Calculated properties

Task: estimate the r2SCAN+rVV10 result for the Mo(110)/w-Al0.67Sc0.33N(0001)/Mo(110) capacitor in short circuit (8 cation planes thick, ordered alloy with zigzag chains of the rarer cation, bcc Mo strained to fit the film, single domain, with Ga in place of all the outermost cations at its top interface, polarized toward the top interface) (remark: not checked against measurements).
Answer: Pz(film center)/Pz(bulk) 105 %

Task: estimate the r2SCAN+rVV10 result for the short-circuited TiN(111)/wz-Al0.67Sc0.33N(0001)/TiN(111) heterostructure with each electrode terminated by its Ti plane (8 cation planes thick, ordered alloy with zigzag chains of the minority cation, rock-salt TiN strained to the film, abrupt single-domain model, Ru replacing the metal in the electrode's first plane at the top interface, P pointing toward the top interface) (remark: not checked against measurements; the electrode is strained by up to 5.6%).
Answer: Pz(film center)/Pz(bulk) 105 %

Q: What does r2SCAN+rVV10 give for a Pca2_1 Hf0.5Zr0.5O2(111) ferroelectric capacitor with Rh(111) electrodes under short-circuit boundary conditions (6 cation planes thick, ordered alloy, fcc Rh strained to fit the film, abrupt single-domain model, polarization counted from cubic fluorite, with 1/2 H added for each outermost cation at its top interface, polarized toward the top interface) (remark: not checked against measurements)?
A: The Pz(film center)/Pz(bulk) is 106 %.

Q: What does r2SCAN+rVV10 give for (001)-oriented polar orthorhombic Hf0.5Zr0.5O2 (space group Pca2_1) between short-circuited (110)-oriented molybdenum electrodes (8 cation planes thick, ordered alloy, bcc Mo strained to fit the film, abrupt single-domain model, polarization counted from cubic fluorite, with Zr in place of all the outermost cations at its top interface, polarized away from the top interface) (remark: not checked against measurements)?
A: The Pz(film center)/Pz(bulk) is 94 %.